First-principles data

Crystal & Space group & System & Method & Remark & Result \\
\hline
BN & F$\bar{4}$3m, No. 216 & C incorporated on the B sublattice next to C incorporated on the B sublattice, charge +1, spin 1/2, about Cs symmetry, nucleus: N with 1 C at 1.42 Å and 2 B at 1.53 Å, 2.09 Å from the atom with the most spin & hybrid DFT (HSE06) & - & isotropic ¹⁴N hyperfine coupling a 70.1 MHz; axial ¹⁴N hyperfine coupling b (A∥ = a + 2b) 9.06 MHz; net spin on the atom (in its Voronoi cell) 0.158 electrons; net s spin on the atom (in its PAW sphere) 0.023 electrons; net p spin on the atom (in its PAW sphere) 0.110 electrons \\
α-quartz GeO2 & P3121 & Si on Ge's site next to Y on Ge's site, charge 0, spin 1/2, about C1 symmetry, nucleus: Y with 6 O at 2.04 to 3.06 Å, part of the defect, 2.48 Å from the atom with the most spin & PBEsol on HSE06 geometries & a lower, rearranged state exists & net spin on the atom (in its Voronoi cell) -0.008 electrons \\
otherwise clean silicon(111)-2×2 with adatoms & - & reaction F* + H* → HF(g) (recombinative desorption) at an adatom and the nearest rest atom (Si-F and Ge-H), 1.54 nm² supercell & r2SCAN+rVV10 & this method missed its lab check on barriers & activation barrier 2.53 eV; reverse barrier (from the adsorbed products) 0.37 eV \\
ordered In$_{0.5}$Al$_{0.5}$P & P$\bar{4}$m2, No. 115 & Ti incorporated on the In sublattice & DD-RSH-CAM & less sure for a partly filled d or f shell; this method missed its lab check & transition level above valence band (+1/0) 0.50 eV; transition level below conduction band (+1/0) 1.88 eV; transition level above valence band (0/-1) 1.82 eV; transition level below conduction band (0/-1) 0.56 eV \\
amorphous In-Ga oxide (In:Ga = 1:1) & - & Ga atom (bonded to 4 O; to 5 O without the defect; 2.41 Å from the defect) at an O vacancy (charge 0; the missing O was bonded to 3 In and 1 Ga; nearest metals In at 1.6 Å, In at 2.0 Å, Ga at 2.4 Å, In at 2.4 Å and In at 3.7 Å) & DFT (r2SCAN) & such values missed their lab check; a learned potential made the glass & quadrupole coupling C_Q of ⁷¹Ga 26.9 MHz; field-gradient asymmetry η 0.52 \\
amorphous In-Ga-Zn-O (In:Ga:Zn = 1:4:1) & - & Ga atom (bonded to 5 O; 2.80 Å from the defect) at an O vacancy holding two H (charge +2; as one H on metal and a hydroxyl; the missing O was bonded to 1 In, 1 Ga and 1 Zn; nearest metals Ga at 2.0 Å, In at 2.2 Å, Zn at 2.2 Å, Ga at 3.2 Å and Ga at 3.8 Å) & DFT (r2SCAN) & such values missed their lab check; a learned potential made the glass & quadrupole coupling C_Q of ⁷¹Ga 17.5 MHz; field-gradient asymmetry η 0.17 \\
non-polar orthorhombic (Pbcn) HfO2 with Gd on 6.25% of the cation sites and F on 3.12% of the anion sites & - & stress-free, one quasi-random Hf30Gd2O62F2 cell & DFT-PBEsol & not checked against measurements & energy relative to the polar Pca21 phase 71.7 meV per formula unit \\
HF-promoted hydrolytic cleavage of the B–F bond in the [BF$_3$-F]⁻ anion in water & - & with 3 extra water molecules treated explicitly, 1 mol L⁻¹ etchant, direct pathway involving no adduct & r2SCAN-D4/SMD//B3LYP-D4 & this method missed its lab check & Gibbs energy barrier at 25 °C (largest rise from the reactants or any minimum reached first) 134.0 kJ/mol; log10 of the Eyring rate per bond in s⁻¹ (25 °C, 1 mol/L of etchant) -10.7 \\
otherwise clean (10$\bar{1}$0)-oriented GaN surface & - & reaction Al(CH3)2* + H* → AlCH3* + CH4(g) (elimination from an adsorbed fragment; the group's CH3 leaves with the other site's H) at two bonded surface atoms (Ga-H and N-Al(CH3)2), 1.32 nm² supercell & RPBE//r2SCAN+rVV10 & not checked against measurements; the initial surface has a lower form; the surface rearranged as it relaxed & reaction energy (to the separated products) 0.30 eV; reaction energy (to the adsorbed products, before desorption) 0.45 eV \\
Ta_6 cluster on the clean ZrN(100) surface & - & lowest-energy structure found, unreacted with the surface & RPBE & the same calculation in r2SCAN+rVV10 missed its lab check; a larger cell may hold a lower, longer shape & binding energy per atom against isolated adatoms (positive if bound) 1.86 eV; energy per atom relative to the bulk metal 1.64 eV; binding energy per atom against free atoms (positive if bound) 5.84 eV; energy to split into adsorbed clusters of 4 and 2 atoms 2.01 eV; energy to split into adsorbed clusters of 3 and 3 atoms 3.77 eV \\
Re_Cu substitutional defect in amorphous Cu$_{50}$Zr$_{50}$ & - & averaged over the different sites & PBEsol on r2SCAN geometries & not checked against measurements; a learned potential made the glass; only 1 site gave a value; sites were chosen for an easy hop of the host's atom & binding energy to a neighbouring Cu vacancy (positive if they attract) 0.22 eV \\
wz-CdSe (P6_3mc) with 1.39% Cl substitution on the Se sublattice, 2.4×10²⁰ cm⁻³ & - & periodically repeated neutral impurity, at the pure host's r2SCAN+rVV10 lattice constants, SOC not included & LAK on r2SCAN geometries & the same calculation in HSE06 missed its lab check & Fermi level above the valence band edge 2.178 eV; rise of the absorption edge 0.799 eV; optical effective mass of the electrons 0.272 m_e; unscreened plasma energy 1.11 eV \\